Computed values

[r2SCAN+rVV10] AgNbO7Se2 (Cmcm, orthorhombic): exfoliation energy (E_exf) = 37.0 meV/Å^2, E_exf = 95 meV/atom, single-layer ionisation potential = 5.09 eV, electron affinity of an isolated layer = 3.19 eV, layer height h from lowest to highest nucleus = 4.49 angstrom